Simulation summary

Si dangling bond back-bonded to two Si and one O near the HfSiO4/Si(001) interface, 0.6 Å into the Si from interface 2, the lower (001) face of Si against HfSiO4, total charge 0, reaction: Si-F + H2O → Si-OH + HF
functional: r2SCAN
remark: one path at one site in one model; not checked against measurements
energy of the initial state relative to the neutral passivated site alone and H2O in the gas: -0.75 eV
energy of the transition state relative to the neutral passivated site alone and H2O in the gas: 1.20 eV
energy of the final state relative to the neutral passivated site alone and H2O in the gas: 0.17 eV

Si•(O₂Si) dangling bond near the Si(111)/SiO2 boundary, 1.4 Å into the amorphous SiO2 from interface 1, total charge 0, reaction: Si-H + H2O → Si-OH + H2
functional: r2SCAN+rVV10
remark: one path at one site in one model; not checked against measurements
energy of the initial state relative to the neutral passivated site alone and H2O in the gas: -0.35 eV
energy of the transition state relative to the neutral passivated site alone and H2O in the gas: 1.23 eV
energy of the final state relative to the neutral passivated site alone and H2O in the gas: -0.92 eV

silicon dangling bond back-bonded to one silicon and two germanium atoms near the interface of HfO2/SiO2 on Si0.75Ge0.25(001) biaxially strained to match silicon, 0.6 Å into the Si0.75Ge0.25 from interface 4, the lower (001) face of Si0.75Ge0.25 against SiO2, total charge 0, reaction: Si-H + H2O → Si-OH + H2
functional: RPBE
remark: one path at one site in one model; not checked against measurements
energy of the initial state relative to the neutral passivated site alone and H2O in the gas: 0.91 eV
energy of the transition state relative to the neutral passivated site alone and H2O in the gas: 2.42 eV
energy of the final state relative to the neutral passivated site alone and H2O in the gas: 0.88 eV